DFT results

CdGa2Se4 (space group Aem2) by DFT (PBE) (remark: doubtful: it includes the strain energy of another functional's geometry) → energy relative to the I-4 ordering 17.61 meV atom⁻¹